First-principles data

TiO2(110) (rutile, clean surface), surface O atom (bonded to 2 Ti, and to Ti of the adsorbate; level with the adsorbate-free surface's top heavy atom; one of 2 alike) beside the adsorbed product of the step TiCl4 → TiCl3* + Cl*, coverage 0.87 per nm²
functional: r2SCAN+rVV10
remark: the product may have lower forms
O-Ti bond length (min): 1.99 angstrom
largest bond length d(O–Ti): 2.04 angstrom
r(O_surf–Ti_ads): 1.89 angstrom